LaCuBi2 (space group P4/nmm) was studied in HSE, where its elastic constant C44 equals 28.80 GPa, its Poisson's ratio (Hill average) equals 0.294, its longitudinal speed of sound in a polycrystal equals 3.223 km/s, its transverse speed of sound in a polycrystal equals 1.742 km/s and its elastic Debye temperature equals 193.7 K.

Within r2SCAN+SOC, RuCu7 (space group P4/mmm) is found to have a density of states within about 0.2 eV of the Fermi level of 0.751 states/eV per atom.

Ir3Ga2Al (space group P4/mmm) (+1.5% biaxial strain in the (001) plane) was studied in LDA, where its energy relative to the unstrained cell equals 7.063 meV/atom and its mean in-plane stress, positive in tension equals 5.256 GPa.

Within HSE, RbLi2As (space group R-3m) (on the lattice of RbLi2Sb) is found to have a calculated smallest direct gap of 1.036 eV.

Within HSE, MgZn2Te3 (space group Imm2) is found to have a calculated band gap of 2.51 eV.

Within vdW-DF2, In4AlSb5 (space group I-4m2) (+2.25% shear strain between [110] and [001]) is found to have a lowest optical phonon at the zone centre (negative if imaginary) of 29.94 cm⁻¹.

BeZn2Te3 (space group P3m1) (at 1 GPa) was studied in HSEsol, where its lowest optical phonon at the zone centre (negative if imaginary) equals 40.67 cm⁻¹.

Cs2SiCl5Br (space group I4mm) was studied in SCAN, where its volume equals 30.4 Å³/atom.